DFT results

Q: What does SevenNet-l3i5 (machine-learned potential) give for MnFe7 [Fm-3m]?
A: The longitudinal speed of sound in a polycrystal is 4.784 km/s, the transverse speed of sound in a polycrystal is 2.692 km/s and the elastic Debye temperature is 403.7 K.

Q: What does DFT-PBEsol give for orthorhombic Ru<sub>2</sub>Ir<sub>2</sub>Co [Immm]?
A: The longitudinal speed of sound in a polycrystal is 6.136 km/s, the transverse speed of sound in a polycrystal is 3.571 km/s and the elastic Debye temperature is 501.0 K.